Simulation summary

r²SCAN+D3(BJ) predicts that vanadium at the molybdenum position in majindeite (Mo₃Mg₂O₈) (substituted fraction x = 1/6) (remark: doubtful: it includes the strain energy of another functional's geometry) has a substitutional energy of -1.75 eV. MACE-MPA-0 (machine-learned potential) gives a Fe_Al center in chalcopyrite AlAgTe₂ (substituted fraction x = 1/8) a substitutional energy of 1.52 eV. r2SCAN meta-GGA predicts that a Sn_P center (site 2 of 2) in In₃PSb₂ in P3m1 (substituted fraction x = 1/6) has a substitutional energy of 0.84 eV. PET-OMat-S (machine-learned potential) predicts that a Si_Ge center in SnIn₂GeTe₄ in P2/m (substituted fraction x = 1/4) has a substitutional energy of 0.68 eV. r²SCAN+SOC predicts that Cd substituting for Ag in La2AgBi in P4/mmm (1 in 8) has a substitutional energy of -0.20 eV. r²SCAN+rVV10 gives a Ni_Au center (next to 6 Sb) in Au₄GeSb₃ in Pm3̄m (substituted fraction x = 1/16) (remark: doubtful) a substitutional energy of -0.20 eV. HSE06 hybrid DFT predicts that an Al_Ga center (next to 6 Cr, 4 Ga and 4 Mn) in Cr-Mn-Ga compound Cr₃MnGa₂ in P4mm (substituted fraction x = 1/8) (remark: doubtful: it includes the strain energy of another functional's geometry) has a substitutional energy of -0.46 eV. r²SCAN+D3(BJ)-ATM predicts that a Sc_Al center in barium aluminum oxide BaAl₂O₄ in P6₃22 (substituted fraction x = 1/12) has a substitutional energy of -0.01 eV. MACE-MPA-0 (machine-learned potential) predicts that Sn substituting for Al in Ti2Cu3Al in P63/mmc (1 in 6) has a substitutional energy of 0.49 eV. r²SCAN+rVV10 predicts that Li substituting for Al (11-fold site) in delta-Pd2Al3 in P-3m1 (1 in 18) (remark: doubtful) has a substitutional energy of 0.88 eV. r2SCAN meta-GGA predicts that a Hg_Ga center in titanium gallium nitride Ti₆Ga₂N in P4/mmm (substituted fraction x = 1/8) has a substitutional energy of 0.62 eV. r2SCAN meta-GGA predicts that a Ti_Si center in thortveitite-type In₂Si₂O₇ (substituted fraction x = 1/6) has a substitutional energy of -0.28 eV. DFT (PBEsol) gives Ge substituting for In in CaYAgIn in F-43m (1 in 8) a substitutional energy of -0.70 eV. PET-MAD-S 1.6 (machine-learned potential) predicts that an Y_La center (site 1 of 2) in La₆Sb₅Se in C2/m (substituted fraction x = 1/18) has a substitutional energy of 0.38 eV. HSE06 hybrid DFT gives a Nb_Ti center in Ti-Co-Pt-Al compound TiCoPtAl in I4̄m2 (substituted fraction x = 1/8) a substitutional energy of 1.50 eV. MACE-MPA-0 (machine-learned potential) predicts that an In_Pd center (site 1 of 5) in Nb-Pd-Zn compound NbPd₁₄Zn in P4/mmm (substituted fraction x = 1/28) has a substitutional energy of -1.95 eV.